Calculated properties

r²SCAN on r²SCAN+rVV10 geometries predicts that a surface O atom (bonded to 2 Al, and to Al of the adsorbate; accepting an H bond from O; level with the adsorbate-free surface's top heavy atom) beside the adsorbed product of the step O-AlEt2* + O3 → O-AlEt(CH2CH2-OOOH)* (earlier: AlEt3 monomer binds at O-H and loses Et as C2H6) on hydroxylated α-Al2O3(0001) slab carrying 15.3 bridging OH groups per square nanometer of surface (adsorbed at an areal density of 0.73/nm²) (remark: the product may have lower forms) has a Bader charge on O in the ground state of -1.64 e and a Q_Bader of O (final state, incl. core-hole charge) of -0.93 e.

r²SCAN on r²SCAN+rVV10 geometries gives an O atom (in C3H7O; bonded to C, and to 3 Ti of the surface) of reacted iPrOH (split into C3H7O (on Ti) and H (on Ti)) on bare Ti(0001) (coverage 0.84 per nm²) (remark: other products may be lower) a Bader charge on O in the ground state of -1.27 e, a Q_Bader of O (final state, incl. core-hole charge) of -0.79 e and an extra electrons in the adsorbate's Bader volumes with the core hole relative to the ground state (overestimate of charge transfer) of 0.42.